Simulation summary

ScZr2Al in P4/mmm, no. 123
functional: PBEsol
K0: 93 GPa

ZrCo5 in F-43m, no. 216, neutral missing cobalt atom (16-fold site), 24 atoms per supercell
functional: PBEsol+DMFT
largest long-lived d-shell local moment in the paramagnetic state: 1.556 μB
largest instantaneous d-shell magnetic moment: 1.844 μB

Gd2SiO5 in P21/c, no. 14, silicon-site arsenic, 1 out of 4
functional: PBEsol
unit-cell edge length a: 9.210 angstrom
lattice constant b: 6.957 angstrom
c-axis lattice parameter: 6.734 angstrom
⟨dNN⟩ (dopant site, 4-fold coordination): 1.814 angstrom
ΔV/V (per-atom volumes): 1.766 %

Hf2TiS6, sheet
functional: mBEEF
calculated widest band gap in the vicinity of the Fermi level: 1.197 eV
calculated energy gap between occupied and unoccupied states: 1.197 eV

Ca2Ag3In2 in C2/m, no. 12, (1 0 0) facet, film thickness 15.3 Å
functional: LDA
remark: doubtful: it includes the strain energy of another functional's geometry
surface formation energy: 0.92 J m⁻²

Tl2HSBr in P21/m, no. 11
functional: HSE06
ΔEf: -0.55 eV atom⁻¹

SnGeSSe3 in Cm, no. 8, two-dimensional crystal, N = 2 layers
functional: HSE06+D3(BJ)
calculated minimum direct band gap: 0.955 eV

CaAg2Ga2 in I4/mmm, Cd substituting for Ga, 1 in 18
functional: r²SCAN
unit-cell edge length a: 4.411 angstrom
c-axis lattice parameter: 10.63 angstrom
⟨dNN⟩ (dopant site, 5-fold coordination): 2.727 angstrom
ΔV/V (per-atom volumes): 0.930 %

ZrCu2Si2 in I4/mmm, no. 139, (1 0 0) facet, film thickness 7.4 Å
functional: r²SCAN+SOC
average DOS within approximately ±0.2 eV of the Fermi level: 0.531 states/eV per atom

CuMnBiSe3 in P21/m
functional: HSE06
remark: not the ground state
calculated band gap: 0.77 eV

WPt2Ni2 in C2/m, no. 12, (1 1 0) facet, film thickness 9.5 Å
functional: r²SCAN+rVV10
WF: 5.12 eV

In3PSb2 in P-3m1, no. 164
functional: PET-MAD-S 1.6 (machine-learned potential)
remark: without LO-TO splitting
highest optical phonon frequency at Γ: 181 1/cm

AuAlS2 in C2/c, no. 15, (0 0 1) facet, film thickness 14.6 Å
functional: HSE06
calculated minimum direct band gap: 2.594 eV

CdZn2Se2Te in P3m1, no. 156
functional: r²SCAN
calculated minimum direct band gap: 1.037 eV

Bi2Sb4S3Te6 in Cm, no. 8, two-dimensional crystal, N = 2 layers
functional: HLE16
calculated band gap: 0.89 eV

Sc2PBi in P63/mmc, no. 194, bismuth-site arsenic, 1 out of 8
functional: HSE06
average DOS within approximately ±0.4 eV of the Fermi level: 0.245 states/eV per atom

Sc3O in R-3c, (10-10) surface, 8.1 Å film
functional: HSE06
calculated band gap: 0.00 eV

Ba2Ca2Sn2As3P in Cm
functional: PBEsol
mh* (harmonic average over directions): 0.311 m_0
excess enthalpy over a mechanical mixture of Cmc21 BaCaSnAs2 and Cmc21 BaCaSnP2: 6.751 meV/atom

PbSnSe2, neutral lead on the selenium site (next to 3 Pb) in a sheet, 36-atom cell, chemical potentials of the pure elements
functional: rVV10
remark: doubtful
ΔEf: 1.42 eV

Np4SO3 in Pm-3m, no. 221, neptunium-site tantalum (next to 4 O and 2 S), 25% Ta substitution
functional: PBEsol
⟨dNN⟩ (dopant site, 6-fold coordination): 2.501 angstrom
ΔV/V (per-atom volumes): -1.379 %

RbNaMg2P2 in P4mm, no. 99, neutral missing phosphorus atom (site 1 of 2), 24 atoms per supercell
functional: AM05
remark: doubtful: the moment doesn't fit the electron count, so bands are partly filled on this k-mesh
total spin magnetic moment of the cell: 0.851 μB
largest on-site spin moment: 0.012 μB

NpAs in Fm-3m, no. 225, arsenic-site antimony, 1 out of 16
functional: PBEsol
average DOS within approximately ±0.4 eV of the Fermi level: 3.167 states/eV per atom
spin polarization near the Fermi level: 90.54 %
total spin magnetic moment of the cell: 60.9 μB
largest on-site spin moment: 3.399 μB

ScPdNiGa in F-43m, no. 216, neutral scandium on the palladium site, 32 atoms per supercell
functional: HSE06
average DOS within approximately ±0.4 eV of the Fermi level: 0.453 states/eV per atom

Sr2Sn2SeS3 in Cm
functional: r²SCAN
V/N: 27.6 Å^3/atom